| Compound | Symmetry | Case | Method | Remark | Result |
|---|---|---|---|---|---|
| 3-atom Sb cluster on H-covered Si(100)-(2×1), each dimer atom bearing one H | - | lowest-energy structure found, unreacted with the surface | r2SCAN+rVV10 | this method missed its lab check; rests on an intact structure that is metastable against reacting with the surface | average adatom–adatom binding energy per atom of the cluster, isolated-adatom reference (positive = attractive) 1.65 eV; dissociation energy for loss of one atom as an isolated adatom 2.30 eV; Eb = (E_slab + n E_atom − E_cluster/slab)/n 1.87 eV |
| monoclinic hafnium dioxide | - | complex of a copper interstitial defect and sulfur on the oxygen site, charge +2, spin 1/2, on the O site with 3 Hf at a mean 2.08 Å, about C1 symmetry, nucleus: O with 1 Cu at 1.93 Å and 3 Hf at 2.12 to 2.26 Å, 1.93 Å from the atom with the most spin | HSE06 | - | smallest-magnitude principal value of the ¹⁷O hyperfine tensor -23.7 MHz; intermediate-magnitude principal value of the ¹⁷O hyperfine tensor -24.0 MHz; largest-magnitude principal value of the ¹⁷O hyperfine tensor -67.7 MHz; core correction A1c to the ¹⁷O Fermi-contact hyperfine coupling 11.6 MHz |
| amorphous indium-zinc oxide (5:1 In:Zn) | - | O atom (bonded to 4 In; to 3 In without the defect; 3.19 Å from the defect) at interstitial H (charge -1; as a hydroxyl; nearest metals In at 2.6 Å, In at 2.7 Å, In at 2.7 Å, In at 3.0 Å and In at 3.1 Å) | r2SCAN | not checked against measurements; a learned potential made the glass; it may ionize in a larger cell; metals trap two of the electrons, and in HSE06 such forms are almost never as stable as charge +1; includes a lasting rearrangement of the glass; without the cell's charged background, about 0.2 eV higher per unit of positive charge; with the core hole its sign may differ | O 1s binding energy shift in the initial-state approximation, relative to the O mean in the pristine film 0.15 eV; change in the atom's initial-state O 1s binding energy on introducing the defect 0.31 eV |
| adsorbate-free TiN(100) | - | ordered monolayer of the phosphonic acid C11H25O4P (R-PO(OH)2 → RPO3H* + ½ H2, R = 11-hydroxyundecyl), coverage 3.2 molecules nm⁻², 2 per surface cell | BEEF-vdW on rev-vdW-DF2 geometries | not checked against measurements | monolayer formation energy per molecule from the uncoated substrate and the vapor (negative values favorable) -3.34 eV; bare-substrate work function 3.14 eV |
| gas-phase reaction Ru(dmpd)2 + Si(OH)(NH2)3 → Ru(OSi(NH2)3)(dmpd) + Hdmpd | - | second reactant: a molecular model of a silanol on nitride; surface modeled: silicon nitride; Hdmpd: 2,4-dimethyl-1,3-pentadiene, dmpd: 2,4-dimethylpentadienyl | r2SCAN-D4//ωB97X-D3(BJ) | not checked against measurements; the saddle lies below the separated products | enthalpy barrier at 298 K with respect to the free reactants on the singlet potential energy surface 33.9 kJ mol⁻¹ |
| adsorbate-free MgO(100) | - | ordered monolayer of the amine C4H11N (R-NH2 → RNH2*, R = butyl), coverage 3.25 molecules nm⁻², 2 per surface cell | optB88-vdW on rev-vdW-DF2 geometries | this kind of calculation missed its lab check; such changes were mostly too negative | surface-dipole contribution to the work function change on coating (vacuum-level step, no band bending) -1.11 eV |
| Ge at the Mo(110)/Si-terminated 3C-SiC(111) coincidence interface | - | area per solute 0.84 nm², supercell with 6:5 surface cells, rotation angle 19.5°, in-plane strains in SiC of 2.3% and 0.2% | RPBE | the same calculation in r2SCAN missed its lab check; an idealized interface, with no sites tried inside the SiC; includes a transfer of charge that parted faces wouldn't have | change in Griffith work of interfacial separation per solute atom (Rice-Wang, negative if embrittling), solute on the SiC fracture surface -1.15 eV |
| alpha-Al2O3 | R-3c | F on O's site next to interstitial H, net spin 1 μB at charge +3 and 0 μB at charge +2, in a metastable form at charge +3 | HISS | the pair isn't bound at some charges; this method missed its lab check | transition level ε(3+/2+) measured from the VBM 0.63 eV; transition level ε(3+/2+) measured down from the CBM 8.82 eV |
| a-InGaZnO4 at a surface coverage of 6.9 OH/nm² | - | reaction O-H* + SnBr4 → O-SnBr3* + HBr (first ligand exchange), calculated in a cell of 1.16 square nanometers | rev-vdW-DF2//r2SCAN+rVV10 | not checked against measurements; one patch of a glass that a learned potential made; other bonds change too | net energy change from isolated reactants to isolated products -0.28 eV; reaction energy from isolated reactants to adsorbed products (before desorption) -0.67 eV; energy cost of releasing the product molecule from the surface into the gas phase 0.39 eV |
| [Ga(C6H8N3O2)(H2O)3]2+ cation in aqueous media | - | octahedral, singlet, ligand bound by 1 amine N, 1 carboxyl O and 1 ring N, protonated at ring N; ligand, in any protonation state: L-histidinate | B3LYP-D4/C-PCM with no outer waters | - | length of the bond between Ga and the carboxyl O of the ligand 1.972 Å; Ga–N(ring) bond length 2.011 Å; Ga–N(amine) distance 2.045 Å; distance from Ga to the nearest coordinated water oxygen 2.028 Å; largest Ga–Ow bond distance 2.065 Å |
| bare NiSi (010) substrate (Pnma axes, b < a, c) | - | C atom (bonded to 3 C) of intact adsorbed Ru(EtCp)2, adsorption density 0.44 nm⁻² | r2SCAN on r2SCAN+rVV10 geometries | the thin slab distorts; the surface is metastable, as it has a lower form; partly dissociated, with a bond stretched by over 18% | ground-state QTAIM charge of C -0.07 e; Bader charge on C in the core-hole state, including the charge of the hole -1.19 e; Bader electrons gained by the adsorbate upon core-hole creation (overestimates the charge transfer) 0.74 |
| product complex of the gas-phase abstraction Ni(tmeda)Cl2 + Cl → Ni(CH3N(CH2)CH2CH2N(CH3)CH3)Cl2 + HCl | - | doublet; tmeda: tetramethylethylenediamine | ωB97X-D3(BJ) | spin-contaminated | ΔS(298 K, 1 bar) relative to separated reactants -111.4 J/(mol K); Hirshfeld fragment charge (first reactant) 0.18 e; sum of atomic spin populations over the first reactant 1.00 |